We ran r2SCAN+rVV10 on H7IO10S (P-1) and found that its calculated bandgap energy is 3.39 eV.

We ran r2SCAN on CrIr2Si (I4/mmm) and found that its magnetic moment is 0.00 μ_B/atom.

We ran r2SCAN on Rh3MnZr4 (P4/mmm) and found that its logarithmic volume derivative of the magnetic moment is 1.32 and its hydrostatic bulk modulus is 139 GPa.

We ran r2SCAN on AlIn4Mg3 (I4/mmm) and found that its enthalpy of formation is -0.05 eV atom⁻¹.

We ran HSE06 on C18H15NO2 (P-1) and found that its calculated direct band gap is 3.93 eV and its calculated SOC-corrected band gap is 3.89 eV.

When PtSr2O4 (Pbam) is calculated with r2SCAN, the conduction-band density-of-states effective mass is 5.0 m₀, the effective density of states in the conduction band at 300 K is 2.8e+20 cm⁻³, the energy separation to the next conduction band is 0.00 eV, the hole effective mass is 2.1 m₀, the valence-band density-of-states effective mass is 3.0 m₀ and the effective density of states at the valence band edge at 300 K is 1.3e+20 cm⁻³.

When Li3Pm2TmSe6 (C2/m) is calculated with r2SCAN, the energy spacing of the two uppermost valence bands is 0.09 eV.

We ran r2SCAN+rVV10 shifted to the HSE06 gap on BaGdCl5 (C2/c) and found that its refractive index extrapolated to infinite wavelength is 1.83, its electronic contribution to the dielectric constant is 3.33, its index of refraction n for 589 nm light is 1.85, its double refraction at long wavelengths is 0.033, its birefringence (λ = 589 nm) is 0.035 and its V_d is 48.

We ran r2SCAN+U on CuSn(PO4)2 (P21/m) and found that its calculated direct band gap is 2.71 eV and its calculated SOC-corrected band gap is 2.69 eV.

When CdAg2Br2Cl2 (Pmn21) is calculated with r2SCAN+rVV10, the unsigned quadrupole coupling constant (QCC) of Cl is 17.2 MHz and the maximum chlorine nuclear quadrupole resonance (NQR) frequency is 8.96 MHz.

We ran r2SCAN shifted to the HSE06 gap on Sn5Pt5Ta4 (I-4) and found that its calculated offset of the absorption onset above the band gap is 0.47 eV, its direct absorption onset at α = 10 μm⁻¹ is 2.04 eV, its coefficient of direct absorption for 589 nm light is 16 per μm and its ideal solar cell efficiency for a 0.5 μm thick absorber with direct absorption only is 17.1 %.

We ran r2SCAN+rVV10 on TaF5 (Pnma) and found that its CBM effective mass is 4.30 m₀.

We ran r2SCAN on Al7BN8 (Cm) and found that its Pugh's ductility index (B/G) is 1.59, its v_l is 11.1 km/s, its transverse elastic wave velocity v_t is 6.48 km/s, its v_m is 7.19 km/s, its Debye temperature is 1000 K and its minimum lattice contribution to the thermal conductivity is 2.9 W/m-K.

We ran r2SCAN on IrRbPoO6 (P312) and found that its mean Ir spin magnetic moment including the spin polarization it induces is 2 μB.

When Pt5CaSb (R-3) is calculated with r2SCAN, the interband contribution to ε_2 at 0.5 eV is 73, the interband contribution to ε_2 at 0.75 eV is 54, the interband contribution to ε_2 at 1 eV is 46, the interband contribution to ε_2 at 1.25 eV is 36, the interband contribution to ε_2 at 1.5 eV is 33 and the interband contribution to ε_2 at 2 eV is 25.

When La2Rh6Sb (C2/m) is calculated with r2SCAN, the elastic stiffness constant C46 is -9.1 GPa.